Calculated properties

When a single Pb adatom on Hf(0001) is calculated with transition-state theory on PBEsol (remark: the same calculation in r2SCAN+rVV10 missed its lab check on barriers; only a scale, as the barrier is under 3 kT), the single-path hopping rate in the most favourable direction at 250 °C is 6.1e+10 s⁻¹ and the single-path hopping rate in the most favourable direction at 400 °C is 1.2e+11 s⁻¹.
We ran r2SCAN+rVV10 on the band of the Si-O stretch of OH bonded to Si (2 modes per cell) at the reacting site after the step O-HfCl3* + NH3 → O-HfCl2(NH2)* + HCl (earlier: HfCl4 binds at O-H and loses Cl as HCl) on OH-terminated α-cristobalite SiO₂(101) with 4.9 single Si-OH groups per nm² (lateral cell size 1.6 nm²) (remark: not checked against measurements; the product may have lower forms) and found that its out-of-plane IR intensity per cell is 56 km/mol.